Calculated properties

ZrF$_{4}$ (amorphous), reaction Zr* + PMe3(g) → Zr(PMe3)* at a top Zr atom (originally bonded to 6 F), 1.39 nm² supercell / rev-vdW-DF2//r2SCAN+rVV10 (remark: not checked against measurements; one site of one small amorphous model) / reaction energy of ligand uptake -1.28 eV
BaF2(111), reaction Ba(NH3)* + NH3(g) → Ba(NH3)2* at a top Ba atom (originally bonded to 7 F), 1.48 nm² cell / ωB97M-V//r2SCAN+rVV10 (remark: not checked against measurements) / reaction energy of ligand uptake -0.40 eV
chlorinated monoclinic HfO2(-111), with 9.2 Cl per nm², reaction Hf(OiPr)3* + Cl* + iPrOH(g) → Hf(OiPr)4* + HCl(g) at a top Hf atom (originally bonded to 4 O and 3 Cl), 1.31 nm² cell / rev-vdW-DF2//r2SCAN+rVV10 (remark: not checked against measurements; a state may be metastable; includes the strain of a crowded layer; may include a rearrangement of the surface) / reaction energy of ligand uptake 0.64 eV
HfF4(-111), reaction Hf* + F* + C2H6(g) → Hf(C2H5)* + HF(g) at a top Hf atom (originally bonded to 6 F), 1.78 nm² cell / r2SCAN+rVV10 (remark: not checked against measurements) / reaction energy of ligand uptake 2.36 eV
CdF$_{2}$(111) slab, reaction Cd* + pyridine(g) → Cd(py)* (py = pyridine) at a top Cd atom (originally bonded to 7 F), 1.50 nm² supercell / HSE06-D3(BJ)//r2SCAN+rVV10 (remark: not checked against measurements) / reaction energy of ligand uptake -1.03 eV
CoCl$_{2}$(10$\bar{1}$4) with a single CoCl$_{2}$ unit added, reaction Co(N2H4)* + N2H4(g) → Co(N2H4)2* at the added Co atom (originally bonded to 4 Cl), 1.49 nm² supercell / HSE06-D3(BJ)//r2SCAN+rVV10 (remark: not checked against measurements) / reaction energy of ligand uptake -1.48 eV
fluorinated anatase TiO$_{2}$(101) at 10.3 F/nm², reaction TiH2* + F* + SiH4(g) → TiH3* + SiH3F(g) at a top Ti atom (originally bonded to 4 O and 2 F), 1.16 nm² supercell / RPBE//r2SCAN+rVV10 (remark: not checked against measurements; a state may be metastable) / reaction energy of ligand uptake 1.37 eV
LaCl3(10-10), reaction LaI* + Cl* + HI(g) → LaI2* + HCl(g) at a top La atom (originally bonded to 8 Cl), 1.96 nm² cell / RPBE//r2SCAN+rVV10 (remark: not checked against measurements) / reaction energy of ligand uptake 0.05 eV
GaN(0001) with Cl at three quarters of a monolayer relative to the top Ga layer, reaction Ga(SCH3)* + Cl* + CH3SH(g) → Ga(SCH3)2* + HCl(g) at a top Ga atom (originally bonded to 3 N and 2 Cl), 1.05 nm² supercell / ωB97M-V//r2SCAN+rVV10 (remark: not checked against measurements; a state may be metastable; the polar slab has an unscreened field) / reaction energy of ligand uptake 0.17 eV
MnCl$_{2}$(10$\bar{1}$4) slab, reaction Mn(OH)* + Cl* + H2O(g) → Mn(OH)2* + HCl(g) at a top Mn atom (originally bonded to 5 Cl), 1.58 nm² supercell / RPBE//r2SCAN+rVV10 (remark: not checked against measurements) / reaction energy of ligand uptake 0.40 eV
InF$_{3}$(01$\bar{1}$2) slab, reaction In(dmae)* + F* + Hdmae(g) → In(dmae)2* + HF(g) (dmae = 2-dimethylaminoethoxide) at a top In atom (originally bonded to 6 F), 1.17 nm² supercell / rev-vdW-DF2//r2SCAN+rVV10 (remark: not checked against measurements) / reaction energy of ligand uptake -0.37 eV
fluorinated ($\bar{1}$11) surface of monoclinic ZrO$_{2}$ with 18.0 F atoms per nm², reaction Zr* + F* + CH3SH(g) → Zr(SCH3)* + HF(g) at a top Zr atom (originally bonded to 6 F; already out on the surface, 6.4 Å from its lattice site), surface: rebuilt, cell area: 1.33 nm² / HSE06-D3(BJ)//r2SCAN+rVV10 (remark: not checked against measurements; the surface has many rebuilt forms, and lower ones may exist; the surface is metastable, as it has a lower form) / reaction energy of ligand uptake 0.57 eV
CuCl(110) slab, reaction Cu* + PEt3(g) → Cu(PEt3)* at a top Cu atom (originally bonded to 3 Cl), 1.60 nm² supercell / r2SCAN+rVV10 (remark: not checked against measurements; the whole slab distorted, so it may not be the real surface) / reaction energy of ligand uptake -1.82 eV
fluorinated alpha-Al$_{2}$O$_{3}$(0001), 10.2 F/nm², reaction Al(acnac)* + F* + Hacnac(g) → Al(acnac)2* + HF(g) (acnac = 4-iminopent-2-en-2-olate) at a top Al atom (originally bonded to 3 F and 3 O), surface: rebuilt, cell area: 1.37 nm² / rev-vdW-DF2//r2SCAN+rVV10 (remark: not checked against measurements; the surface has many rebuilt forms, and lower ones may exist) / reaction energy of ligand uptake -0.39 eV
CuBr(110) slab, reaction Cu(py)* + pyridine(g) → Cu(py)2* (py = pyridine) at a top Cu atom (originally bonded to 3 Br), 1.78 nm² supercell / r2SCAN+rVV10 (remark: not checked against measurements; the whole slab distorted, so it may not be the real surface) / reaction energy of ligand uptake -0.91 eV
AgCl(100) slab, reaction Ag* + PMe3(g) → Ag(PMe3)* at a top Ag atom (originally bonded to 4 Cl), 1.81 nm² supercell / RPBE//r2SCAN+rVV10 (remark: not checked against measurements; the whole slab distorted, so it may not be the real surface) / reaction energy of ligand uptake -0.32 eV
β-phase PbF$_{2}$(111), reaction Pb(acac)* + F* + Sn(acac)2(g) → Pb(acac)2* + SnF(acac)(g) at a top Pb atom (originally bonded to 7 F), 1.35 nm² supercell / RPBE//r2SCAN+rVV10 (remark: not checked against measurements; a state may be metastable; may include a rearrangement of the surface) / reaction energy of ligand uptake -0.15 eV
LaF3(0001), reaction La(acnac)2* + F* + Hacnac(g) → La(acnac)3* + HF(g) (acnac = 4-iminopent-2-en-2-olate) at a top La atom (originally bonded to 9 F), 1.33 nm² cell / rev-vdW-DF2//r2SCAN+rVV10 (remark: not checked against measurements; a state may be metastable; crowded by its periodic images) / reaction energy of ligand uptake 1.34 eV
W(110) with a single adatom, reaction W(CO)* + CO(g) → W(CO)2* at the added W atom (originally bonded to 4 W), 1.77 nm² supercell / r2SCAN+rVV10 (remark: not checked against measurements; a state may be metastable) / reaction energy of ligand uptake -2.68 eV
HfF$_{4}$($\bar{1}$11) slab, reaction Hf(CH3)3* + F* + Al(CH3)3(g) → Hf(CH3)4* + AlF(CH3)2(g) at a top Hf atom (originally bonded to 6 F), 1.78 nm² supercell / RPBE//r2SCAN+rVV10 (remark: not checked against measurements) / reaction energy of ligand uptake 1.08 eV
(100)-oriented MgO with a clean surface, reaction Mg(OiPr)* + iPrOH(g) → Mg(OiPr)2* + H* (on O) at a top Mg atom (originally bonded to 5 O), 1.41 nm² supercell / r2SCAN+rVV10 (remark: not checked against measurements; a state may be metastable) / reaction energy of ligand uptake -1.74 eV
MgF$_{2}$(110) slab, reaction Mg(OH)* + F* + H2O(g) → Mg(OH)2* + HF(g) at a top Mg atom (originally bonded to 5 F), 1.58 nm² supercell / RPBE//r2SCAN+rVV10 (remark: not checked against measurements) / reaction energy of ligand uptake 0.69 eV
HfOF$_{2}$ (amorphous), reaction Hf* + TMEDA(g) → Hf(TMEDA)* (TMEDA = tetramethylethylenediamine) at a top Hf atom (originally bonded to 6 F), 1.39 nm² supercell / RPBE//r2SCAN+rVV10 (remark: not checked against measurements; one site of one small amorphous model) / reaction energy of ligand uptake -0.33 eV
fluorinated rutile SnO2(110), with 9.3 F per nm², reaction Sn* + F* + CH3SH(g) → Sn(SCH3)* + HF(g) at a top Sn atom (originally bonded to 5 O and 1 F), 1.29 nm² cell / HSE06-D3(BJ)//r2SCAN+rVV10 (remark: not checked against measurements; a structure isn't fully relaxed; its electronic state is in doubt; sensitive to the slab's thickness) / reaction energy of ligand uptake -0.24 eV